First-principles data

## bare Ru(0001), surface Ru atom (bonded to H and 9 Ru; level with the adsorbate-free surface's top heavy atom) beside intact adsorbed Hf(NEtMe)4, coverage 0.63 per nm²
r²SCAN ΔSCF on r²SCAN+rVV10 geometries results
remark: its lab check passed, but had no case like this
Ru 3d5/2 binding energy (referenced to the Fermi level, calibrated to one measured line): 279.68 eV
XPS chemical shift of Ru 3d5/2 from the substrate component: -0.32 eV
initial-state Ru 3d5/2 chemical shift referenced to the substrate signal: -0.27 eV
final-state (screening) contribution to the Ru 3d5/2 binding energy shift from the substrate line: -0.05 eV